DFT results

crystal & space group & case & theory & ¹⁴N NQCC [MHz] & N↑ − N↓ in the atom's Voronoi cell [electrons] \\
\hline
aluminum nitride & - & Ga_{Al}–Nᵢ complex, charge +2, spin 1/2, about C1 symmetry, nucleus: N with 4 Al at 1.83 to 1.90 Å, 3.7 Å from the atom with the most spin & r2SCAN on HSE06 geometries & -0.36 & 0.030 \\
boron nitride & F4̄3m & Fe_{B}, charge 0, spin 5/2, about Td symmetry, nucleus: N with 3 B at 1.53 Å and 1 Fe at 1.81 Å, 1.81 Å from the atom with the most spin, mean of 4 alike & r2SCAN on HSE06 geometries & -1.63 & 0.196 \\